Computed values

Crystal  Symmetry  Functional  Cr orbital magnetic moment (spin quantization axis along c) [μB]  Local orbital moment on Cr for spin quantisation along the a axis [μB]
LaCr4Al8  I4/mmm  r2SCAN+SOC  -0.007  -0.010